Simulation summary

| Compound | Space group | System | Functional | Theoretical direct band gap [eV] |
|---|---|---|---|---|
| InSiTe3 | C2/m | 2D sheet, 2 layers | HSE06+D3 | 1.373 |